DFT results

Task: estimate the RPBE result for the (110) surface of tetragonal Ti2CoNi intermetallic (space group P4/mmm, no. 123) (remark: on (110), C next to Co, O to Ti).
Answer: barrier to splitting adsorbed CO2 in RPBE 0.40 eV and transition-state energy for splitting CO2 in RPBE -1.41 eV